Calculations on Ti4MoGe3 [P6_322, No. 182] with r2SCAN yield a net moment of 0.0 μB/atom.

With r2SCAN+D4, we obtain for 1T-ZrSe2 a density of 5.29 g/cm³ and an energy above competing phases of -134 meV/atom. In experiments on it, the density is 5.47 g/cm³.

With r2SCAN, we obtain for a (131)-oriented surface of Zr3BiO [Cmcm, No. 63] (remark: perhaps lowered by a distortion) a surface energy of 0.9 J/m2.

With r2SCAN+U, we obtain for Hf2MoO6 [P-1, No. 2] an energy of formation of -3.2 eV/atom.